Calculated properties

Task: estimate the r2SCAN+DMFT at 1200 K, paramagnetic result for Li9V5Si2O16 (P-1, No. 2) (double counting: following, bands: r2scan, kelvin: 1200).
Answer: paramagnet's largest lasting local moment along one axis by DMFT 1.91 μB and largest instantaneous local moment along one axis by DMFT 2.13 μB

Task: estimate the r2SCAN+DMFT at 600 K, paramagnetic result for HfVO4 (P2/c) (double counting: following, bands: r2scan, kelvin: 600).
Answer: paramagnet's largest lasting local moment along one axis by DMFT 0.98 μB and largest instantaneous local moment along one axis by DMFT 1.52 μB

Task: estimate the r2SCAN+DMFT at 600 K with no U on the anions, paramagnetic result for Na2Ti4O9 (C2/m, No. 12) (double counting: following, bands: r2scan, kelvin: 600).
Answer: paramagnet's largest lasting local moment along one axis by DMFT 0.04 μB and largest instantaneous local moment along one axis by DMFT 1.28 μB

Task: estimate the r2SCAN+DMFT at 600 K with a fixed double counting, paramagnetic result for Cu2NiO3 (Pmmn) (double counting: fixed, bands: r2scan, kelvin: 600).
Answer: paramagnet's largest lasting local moment along one axis by DMFT 1.80 μB and largest instantaneous local moment along one axis by DMFT 1.85 μB

Q: What does r2SCAN+DMFT at 600 K, paramagnetic give for FeGa2Se4 (P-42m) (double counting: following, bands: r2scan, kelvin: 600)?
A: The paramagnet's largest lasting local moment along one axis by DMFT is 3.78 μB and the largest instantaneous local moment along one axis by DMFT is 3.82 μB.

Task: estimate the PBEsol+DMFT at 600 K with a fixed double counting, paramagnetic result for tetragonal CuCr2O4 (I4_1/amd, No. 141) (double counting: fixed, bands: pbesol, kelvin: 600).
Answer: paramagnet's largest lasting local moment along one axis by DMFT 2.90 μB and largest instantaneous local moment along one axis by DMFT 3.05 μB

Q: What does r2SCAN+DMFT at 600 K with no U on the anions, paramagnetic give for Na2CuF4 (P2_1/c, No. 14) (double counting: following, bands: r2scan, kelvin: 600)?
A: The paramagnet's largest lasting local moment along one axis by DMFT is 0.86 μB and the largest instantaneous local moment along one axis by DMFT is 0.93 μB.

Task: estimate the PBEsol+DMFT at 600 K with U = 5.2 eV, paramagnetic result for h-Fe3O4 (Cmcm, No. 63) (u: 5.2, double counting: following, bands: pbesol, kelvin: 600).
Answer: paramagnet's largest lasting local moment along one axis by DMFT 4.67 μB and largest instantaneous local moment along one axis by DMFT 4.70 μB

Task: estimate the r2SCAN+DMFT at 600 K with a fixed double counting, paramagnetic result for ScVO3 (Ibca) (double counting: fixed, bands: r2scan, kelvin: 600).
Answer: paramagnet's largest lasting local moment along one axis by DMFT 1.96 μB and largest instantaneous local moment along one axis by DMFT 2.16 μB

Q: What does PBEsol+DMFT at 1200 K, paramagnetic give for hexagonal Rb2MnF6 (double counting: following, bands: pbesol, kelvin: 1200)?
A: The paramagnet's largest lasting local moment along one axis by DMFT is 2.96 μB and the largest instantaneous local moment along one axis by DMFT is 3.11 μB.

Task: estimate the PBEsol+DMFT at 600 K with a fixed double counting, paramagnetic result for TiV2O4 (Fd-3m, No. 227) (double counting: fixed, bands: pbesol, kelvin: 600).
Answer: paramagnet's largest lasting local moment along one axis by DMFT 2.82 μB and largest instantaneous local moment along one axis by DMFT 2.92 μB

Task: estimate the r2SCAN+DMFT at 600 K, paramagnetic result for ScTiVO4 (P4_122, No. 91) (double counting: following, bands: r2scan, kelvin: 600).
Answer: paramagnet's largest lasting local moment along one axis by DMFT 2.88 μB